| compound | symmetry | system | functional | remark | result |
|---|---|---|---|---|---|
| wurtzite BeO | - | P63mc, stress-free | r²SCAN+rVV10 | not checked against measurements; the wurtzite cell's phonons weren't tested | average bond length dav of Be 1.645 angstrom; effective number of neighbours coordinating beryllium 4 |
| Lu3Cu4Ge4 | Immm, orthorhombic | crystal structure from r²SCAN, cell edges a, b, c in order of increasing length | LAK | - | ballistic conductance per unit area across the (001) plane 0.192 ×10¹⁵ S/m²; ballistic conductance per unit area across the (100) plane 0.297 ×10¹⁵ S/m²; ballistic conductance per unit area across the (010) plane 0.227 ×10¹⁵ S/m²; ballistic conductance per unit area across the (110) plane 0.294 ×10¹⁵ S/m²; ballistic conductance per unit area across the (101) plane 0.293 ×10¹⁵ S/m²; ballistic conductance per unit area across the (011) plane 0.231 ×10¹⁵ S/m² |
| diamond cubic silicon | Fd-3m, cubic | nearest-neighbor Vac_Si–Zn_Si pair, charge -2, spin 1, about C3v symmetry, nucleus: Si with 4 Si at 2.36 to 2.37 Å, 3.99 Å from the atom with the most spin, mean of 3 alike | DD-PBE0 on HSE06 geometries | - | Voronoi spin population of the atom 0.024 electrons |
| solid Ti(C4H9Se)2(C5H5)2 (C4H9Se has SMILES CC(C)(C)[Se-]) | - | molecular crystal, space group C2/c, 2 formula units per primitive cell, an ordered model of a disordered crystal | PBE0-D4//rev-vdW-DF2 | the same calculation in rev-vdW-DF2 missed its lab check on differences between like compounds | static sublimation energy without vibrational contributions 108.2 kJ/mol; ΔH_sub(298 K) 106.3 kJ/mol; D4 term of the sublimation energy excluding zero-point and thermal effects 124.9 kJ/mol |